Crystal; Theory; Remark; Dissociation energy at 0 K [eV]
loss of neutral C2H4 from ZrCl4(C2H4)⁻ to form ZrCl4⁻ in the gas phase; ωB97M-V//ωB97X-D3(BJ); not checked against measurements; 0.59
CO⁺ formation by elimination of neutral FeCl(CO)2 from gas-phase FeCl(CO)3⁺; ωB97M-V//ωB97X-D3(BJ); "not checked against measurements; far from the other functionals; a ground state's spin is unsure"; 7.31
the gas-phase dissociation BMe(NEt2)⁺ → BMe + NEt2⁺ (rearranged); ωB97M-V//ωB97X-D3(BJ); not checked against measurements; 3.80
CO⁺ formation by elimination of neutral Ni(CO)2(OH2) from gas-phase Ni(CO)3(OH2)⁺; ωB97M-V//ωB97X-D3(BJ); "not checked against measurements; the double hybrid and the other functionals disagree"; 8.41